| crystal | symmetry | functional | result |
|---|---|---|---|
| C4N3Na | P6_322 | r2SCAN | electronic part of the relative permittivity at the r²SCAN level 2.52 |
| CCuNaO3 | Ibca | r2SCAN+rVV10 with independent particles and HSE06's gap, at long wavelengths | Δn(ω→0) in the IPA 0.109; independent-particle refractive index in the long-wavelength limit 1.89 |